{"formula": "Zr-Ta-Ir compound ZrTaIr2", "sg": "P4/mmm, #123", "case": "(110) surface, 6.3 Å film", "xc": "HSE06 hybrid DFT", "near-Fermi-level density of states (DOS, window half-width ≈ 0.2 eV) [states/eV per atom]": 0.628}
{"formula": "hafnium titanium nitride HfTi2N2", "sg": "Immm, #71", "case": "(100) surface, 4.6 Å film", "xc": "DFT (PBEsol)", "near-Fermi-level density of states (DOS, window half-width ≈ 0.2 eV) [states/eV per atom]": 0.716}
{"formula": "Ti-Mo-Al compound Ti3MoAl2", "sg": "P-3m1, #164", "case": "(10-10) surface, 15.4 Å film", "xc": "HSE06 hybrid DFT", "near-Fermi-level density of states (DOS, window half-width ≈ 0.2 eV) [states/eV per atom]": 0.383}
{"formula": "CuNb2Se6", "sg": "C2/m", "case": "sheet, 2 layers", "xc": "rVV10", "near-Fermi-level density of states (DOS, window half-width ≈ 0.2 eV) [states/eV per atom]": 0.391}
{"formula": "Mn2Sc2CSi2(100) surface", "sg": "I4/mmm, #139", "case": "7.5 Å film", "xc": "r²SCAN+rVV10", "near-Fermi-level density of states (DOS, window half-width ≈ 0.2 eV) [states/eV per atom]": 0.598, "near-E_F spin polarization [%]": -19.49, "maximum local spin moment [μ_B]": 3.287}
{"formula": "Pd-Cu compound PdCu3", "sg": "I4/mmm, #139", "xc": "DFT-LDA", "near-Fermi-level density of states (DOS, window half-width ≈ 0.2 eV) [states/eV per atom]": 0.333, "mean magnitude of the group velocity on the Fermi surface [10⁵ m/s]": 7.855}
{"formula": "La-Ga compound LaGa6", "sg": "P4/nbm, #125", "case": "(101) surface, 4.7 Å film", "xc": "DFT (PBEsol)", "remark": "doubtful", "near-Fermi-level density of states (DOS, window half-width ≈ 0.2 eV) [states/eV per atom]": 0.616}
{"formula": "Ba-Pt-Zn compound BaPtZn", "sg": "P63/mmc, #194", "case": "(11-20) surface, 4.4 Å film", "xc": "r²SCAN+SOC", "remark": "doubtful", "near-Fermi-level density of states (DOS, window half-width ≈ 0.2 eV) [states/eV per atom]": 0.441}
{"formula": "Ba5Ca", "sg": "Amm2", "case": "(010) surface, 8.5 Å film", "xc": "HSE06 hybrid DFT", "remark": "doubtful: the cells may differ in a second way, such as a distortion that only some of them made, so their differences needn't come from the stated change", "near-Fermi-level density of states (DOS, window half-width ≈ 0.2 eV) [states/eV per atom]": 1.242}
{"formula": "MgZr", "sg": "P4/nmm", "xc": "r²SCAN+SOC", "near-Fermi-level density of states (DOS, window half-width ≈ 0.2 eV) [states/eV per atom]": 0.692, "mean magnitude of the group velocity on the Fermi surface [10⁵ m/s]": 3.757}
{"formula": "Lu-Ag-Sn compound LuAgSn", "sg": "P63mc, #186", "case": "(10-10) surface, 8.0 Å film", "xc": "HISS", "near-Fermi-level density of states (DOS, window half-width ≈ 0.2 eV) [states/eV per atom]": 0.380}
{"formula": "Pd-Ag compound Pd4Ag3", "sg": "I4/mmm, #139", "xc": "DFT (PBEsol)", "near-Fermi-level density of states (DOS, window half-width ≈ 0.2 eV) [states/eV per atom]": 0.936}
{"formula": "niobium nitride Nb3N", "sg": "Pnma, #62", "case": "(100) surface, 8.2 Å film", "xc": "r2SCAN meta-GGA", "near-Fermi-level density of states (DOS, window half-width ≈ 0.2 eV) [states/eV per atom]": 0.565}
{"formula": "In2Se", "sg": "Cmcm", "case": "(001) surface, 6.0 Å film", "xc": "HSE06 hybrid DFT", "near-Fermi-level density of states (DOS, window half-width ≈ 0.2 eV) [states/eV per atom]": 0.302}
{"formula": "Co-Ga-Al compound Co5GaAl4", "sg": "P4/mmm, #123", "case": "(101) surface, 11.1 Å film", "xc": "DFT (PBEsol)", "near-Fermi-level density of states (DOS, window half-width ≈ 0.2 eV) [states/eV per atom]": 0.602, "near-E_F spin polarization [%]": -19.06, "maximum local spin moment [μ_B]": 1.359}
{"formula": "Zr-Ag compound ZrAg4", "sg": "Immm, #71", "case": "(001) surface, 21.8 Å film", "xc": "DFT (PBEsol)", "near-Fermi-level density of states (DOS, window half-width ≈ 0.2 eV) [states/eV per atom]": 0.457}
{"formula": "Ta-Al compound Ta3Al2", "sg": "P4/mbm, #127", "case": "(100) surface, 17.3 Å film", "xc": "r2SCAN meta-GGA", "near-Fermi-level density of states (DOS, window half-width ≈ 0.2 eV) [states/eV per atom]": 0.483}
{"formula": "Nb-Ru compound Nb5Ru", "sg": "P4/mmm, #123", "xc": "HISS", "near-Fermi-level density of states (DOS, window half-width ≈ 0.2 eV) [states/eV per atom]": 0.624}
{"formula": "Mn-Ru-Al compound MnRu5Al4", "sg": "P4/mmm, #123", "case": "(110) surface, 8.4 Å film", "xc": "r2SCAN meta-GGA", "near-Fermi-level density of states (DOS, window half-width ≈ 0.2 eV) [states/eV per atom]": 0.704, "near-E_F spin polarization [%]": -2.45, "maximum local spin moment [μ_B]": 3.554}
{"formula": "Mg4ZnIn5", "sg": "P-1", "case": "(001) surface, 13.5 Å film", "xc": "OFR2", "remark": "doubtful", "near-Fermi-level density of states (DOS, window half-width ≈ 0.2 eV) [states/eV per atom]": 0.411}
{"formula": "Co-Pd compound Co5Pd3", "sg": "P3m1, #156", "xc": "r2SCAN meta-GGA", "near-Fermi-level density of states (DOS, window half-width ≈ 0.2 eV) [states/eV per atom]": 0.737, "near-E_F spin polarization [%]": -63.44, "maximum local spin moment [μ_B]": 2.084}
{"formula": "scandium iridium oxide ScIrO4", "sg": "P21/c, #14", "case": "(001) surface, 10.5 Å film", "xc": "optPBE-vdW", "near-Fermi-level density of states (DOS, window half-width ≈ 0.2 eV) [states/eV per atom]": 0.641}
{"formula": "ZrNbCAs", "sg": "P-3m1", "xc": "DFT (PBEsol)", "near-Fermi-level density of states (DOS, window half-width ≈ 0.2 eV) [states/eV per atom]": 0.183, "Voigt–Reuss–Hill shear modulus [GPa]": 130.6, "aggregate Young's modulus Y (VRH) [GPa]": 321.0, "elastic tensor component C11 [GPa]": 331.9, "elastic tensor component C12 [GPa]": 106.8, "elastic tensor component C13 [GPa]": 139.0}
{"formula": "La-Ga-Al compound LaGa4Al", "sg": "Cmcm, #63", "case": "(110) surface, 12.9 Å film", "xc": "DFT-LDA", "remark": "doubtful", "near-Fermi-level density of states (DOS, window half-width ≈ 0.2 eV) [states/eV per atom]": 0.368}